DFT results

[HSE06] CdHgAs2P2 (space group C2, monoclinic), 1 + 1 superlattice (remark: doubtful: it includes the strain energy of another functional's geometry): formation energy = -0.05 eV/atom